Compound & Symmetry & Functional & ε_2^inter(3 eV) & ε_2^inter(5 eV) \\
\hline
BaAl2Ge2 & I4/mmm, tetragonal & r2SCAN meta-GGA & 18 & 6.0 \\